Computed values

| compound | symmetry | case | method | electron affinity [eV] |
|---|---|---|---|---|
| CaAlSiH | P3m1 | (11-20) surface, 10.3 Å film | AM05 | 3.68 |